Task: estimate the DFT (PBEsol) result for tin lead silicide (Sn2PbSi) [C2, #5].
Answer: lowest optical phonon at the zone centre (negative if imaginary) 25.74 cm⁻¹

Task: estimate the DFT (PBEsol) result for As4Ga4HgTe [R3m, #160].
Answer: lowest optical phonon at the zone centre (negative if imaginary) 15.13 cm⁻¹